Simulation summary

According to HISS, an O vacancy plus added NH near the interface between amorphous SiO2 and the amorphous InGaZnO4 beneath it (1.2 Å into the amorphous InGaZnO4 from interface 2) (remark: one site in one model; includes a wider rearrangement of the stack; a lower structure may be missing; not checked against measurements) has a passivation reaction energy (negative if exothermic) exchanging atoms with N2 molecules and H2 molecules (Fermi level at mid-gap of amorphous InGaZnO4) of 0.51 eV and a passivation reaction energy (negative if exothermic) from NH3, releasing H2 (Fermi level at mid-gap of amorphous InGaZnO4) of 1.73 eV.

At the HISS level, an O vacancy plus added NH near the interface between amorphous HfO2 and the amorphous In2O3 beneath it (1.3 Å into the amorphous In2O3 from interface 1) (remark: one site in one model; a nearby site is lower; a lower state of another sort isn't counted; a lower structure may be missing; the passivant doesn't stay bonded at the defect; includes a wider rearrangement of the stack; not checked against measurements) shows a passivation reaction energy (negative if exothermic) exchanging atoms with N2 molecules and H2 molecules (Fermi level at mid-gap of amorphous In2O3) of -0.09 eV and a passivation reaction energy (negative if exothermic) from NH3, releasing H2 (Fermi level at mid-gap of amorphous In2O3) of 1.13 eV.

According to r²SCAN, an O vacancy plus added NH near the interface between amorphous Al2O3 and the amorphous InGaZnO4 beneath it (6.4 Å into the amorphous InGaZnO4 from interface 1) (remark: one site in one model; the defect moves or rebonds away from this site; a lower structure may be missing; the passivant doesn't stay bonded at the defect; includes a wider rearrangement of the stack; not checked against measurements) has a passivation reaction energy (negative if exothermic) exchanging atoms with N2 molecules and H2 molecules (Fermi level at mid-gap of amorphous InGaZnO4) of 1.96 eV and a passivation reaction energy (negative if exothermic) from NH3, releasing H2 (Fermi level at mid-gap of amorphous InGaZnO4) of 2.95 eV.